Calculated properties

Formula  Space group  Case  Functional  Remark  Result
LaPt₂SnP (1 1 0) surface  P4/nmm  t_film = 6.7 Å  HISS  -  work function Φ 4.11 eV
RuPt₄Pd (1 1 0) surface  P4/mmm  t_film = 3.9 Å  HSE06  -  work function Φ 5.64 eV
CaLa₂Zn  Immm  neutral lanthanum antisite on the zinc site, supercell of 36 atoms  HSE06  -  DOS within ~0.4 eV of E_F 0.761 states/eV per atom
TiMnRhSn  F-43m  iron incorporated on the manganese sublattice, substitution level 1/8  r²SCAN  doubtful: the cells may be in different spin or electronic states, so their differences needn't come from the stated change  lattice parameter along the a axis 6.329 Å; mean dopant-site bond length (CN = 8) 2.683 Å; relative change in mean atomic volume 7.770 %